DFT results

P, substitutional Sb dopant (SbP) in a sheet, 5.56% Sb-doped by LDA -> calculated widest gap in the density of states around EF 1.466 eV, calculated energy gap between occupied and unoccupied states 1.466 eV